{"compound": "Pd₂Ni₃", "space_group": "No. 12", "system": "(100) slab, 11.2 Å film", "method": "DFT (PBE)", "surface energy σ [J/m^2]": 1.81}
{"compound": "BiSb₃Se₄Te₂", "space_group": "No. 6", "method": "HSE06@PBE", "calculated E_g [eV]": 0.80}
{"compound": "Ta2WSi6", "space_group": "C222", "system": "(001) surface, 19.7 Å film", "method": "DFT (PBE)", "DOS near E_F (about ±0.2 eV) [states/eV per atom]": 0.483}
{"compound": "NbWSSe₃", "space_group": "No. 156", "system": "neutral Nb vacancy (V_Nb), 24-atom cell, from the pure elements", "method": "r2SCAN+D3(BJ)", "E_form [eV]": 5.03}
{"compound": "titanium(IV) oxide", "space_group": "No. 62", "system": "(001) slab, 13.5 Å film", "method": "optB88-vdW", "electron affinity [eV]": 3.95, "observed": "TiO2 (rutile, P42/mnm): electron affinity 4 eV (single crystal, vacuum-reduced n-type, derived using Au work function 4.9 eV, Au Schottky barrier height)"}
{"compound": "CaGa₄O₇", "space_group": "No. 15", "system": "neutral O vacancy (V_O) (site 3 of 4), 24-atom cell", "method": "DFT (PBE)", "largest displacement of a host atom [Å]": 0.277}
{"compound": "tin monocarbide", "system": "2D slab", "method": "HSE06 hybrid DFT", "E_vac − E_VBM [eV]": 4.94}
{"compound": "BiInAsSb", "space_group": "No. 160", "system": "(112̄0) slab, 8.2 Å film", "method": "DFT (PBE)", "surface energy σ [J/m^2]": 0.22}